DFT results

When the monoclinic Co2GeSi (001) surface (P21) (9.1 Å thick) is calculated with PET-OMat-S (machine-learned potential), the γ_surf is 1.74 J/m².